## AlGaAs2 on GaAs at −0.7% strain, cation first
PBEsol results
strain magnitude in the barrier: 0.831 %

## Al4AsSb3 on AlGa3Sb4 at +0.6% strain, anion first
PBEsol results
strain magnitude in the barrier: 2.04 %